Simulation summary

| formula | space group | case | experiment | functional | remark | CBM effective mass [m0] |
|---|---|---|---|---|---|---|
| Al₂GaIn₂N₈Y₃ | Cm, No. 8 | under uniaxial strain of +2.4% in the [100] direction | - | DFT (PBEsol) | - | 0.70 |
| C₂SiTi | P6₃mc, No. 186 | - | - | DFT (PBEsol) | - | 1.13 |
| O₂PbSeZr | P4/mmm, No. 123 | - | - | optB88-vdW | - | 0.13 |
| In₂SSe | R3m, No. 160 | - | - | PBE+D3(BJ) | - | 0.10 |
| MoNa₂O₄ | Fd-3m, No. 227 | - | - | DFT-LDA | doubtful | 4.24 |
| NaLaW2O8 | I-4 | +1% uniaxial strain along [001] | - | DFT (PBE) | - | 1.78 |
| Li2SrGeS4 | I-42m | +1.6% biaxial strain in the (001) plane | - | PBE+D3 | - | 0.46 |
| AsIn₄P₃ | Cm, No. 8 | - | - | DFT (PBEsol) | - | 0.03 |
| GeSiO4 | C2 | - | - | DFT-LDA | - | 1.03 |
| AlGa₅N₆ | Cm, No. 8 | - | - | WC | - | 0.20 |
| O₉Pb₃Ti₂Zr | Pm, No. 6 | +1.6% biaxial strain parallel to (010) | - | DFT (PBE) | doubtful | 1.27 |
| HfO₈Si₃ | C2, No. 5 | - | - | PBEsol+U | - | 0.70 |
| Bi₂Sb₄Se₆Te₃ | - | free-standing 2D crystal, biaxially strained in plane by +1.2% | - | PBE+D3(BJ) | - | 0.10 |
| MoO₆W | Cmm2, No. 35 | under uniaxial strain of +1.5% in the [001] direction | - | r2SCAN meta-GGA | doubtful | 0.40 |
| N₄NbO₄Ta₃ | Cm, No. 8 | under biaxial strain of +3% in the (001) plane, other dimensions fixed | - | DFT (PBEsol) | - | 1.15 |
| K2Si2O5 | I41/a | +2% biaxial strain in the (110) plane | - | PBE+D3 | - | 0.51 |
| C₆Si₅Sn | P3m1, No. 156 | - | - | GFN1-xTB (tight binding) | - | 0.84 |
| BiISe | Pnma, No. 62 | with the lattice vectors of BiSI | - | r2SCAN+rVV10 | - | 0.28 |
| beta-SnS | Cmcm | +1.2% uniaxial strain along [001] | unstrained SnS (orthorhombic, Pnma): electron mass = 0.45 m_e (density-of-states) | rev-vdW-DF2 | - | 0.20 |
| AlLa₂O₆Sc | R-3, No. 148 | - | - | r2SCAN meta-GGA | doubtful | 2.46 |
| F₆LuSc | P-3m1, No. 164 | - | - | DFT (PBE) | doubtful | 7.37 |
| AuO₆ScSn₂ | Pmm2, No. 25 | - | - | DFT (PBE) | - | 0.26 |
| B₂In₃N₈Sc₃ | P3m1, No. 156 | - | - | DFT (PBE) | - | 0.19 |
| CsLaSn2O6 | I-42m | - | - | DFT (PBE) | - | 0.26 |